Simulation summary

r2SCAN on PBEsol geometries predicts that randomly placed Ga atoms on Rh sites in Rh (space group Fm-3m, cubic) (2.9 per 100 lattice sites) has a density of states at the Fermi level of 1.2 states/(eV atom).
PBEsol on HSE06 geometries predicts that Cr on Sn's site in rutile SnO2 (space group P42/mnm) (charge +1, spin 1/2, about D2h symmetry, nucleus: O with 1 Cr at 1.89 Å and 2 Sn at 2.15 Å, 1.89 Å from the atom with the most spin, mean of 2 alike) (remark: the ground state is unsure) has a ¹⁷O isotropic hyperfine coupling constant of 1.42 MHz, a uniaxial hyperfine constant b of the oxygen-17 nucleus (A∥ = a + 2b) of 2.88 MHz, a ¹⁷O quadrupole coupling constant of 4.36 MHz and a Voronoi spin population of the atom of -0.035 electrons.